## monolayer SnSe₂ on monolayer HfSe₂ in antiparallel AbC AcB stacking, stacking order: bottom → top, anions: uppercase, in-plane lattices: strained to match
r2SCAN+rVV10 results
remark: not checked against measurements
vertical separation between the closest atomic planes of neighboring layers: 3.148 Å
out-of-plane potential difference (top minus bottom, in vacuum): 30.1 mV
wavenumber of the rigid-layer shear mode: 13.8 cm⁻¹
out-of-plane rigid-layer mode frequency: 26.6 cm⁻¹
interlayer electron transfer (bottom to top): 0.01 ×10¹² cm⁻²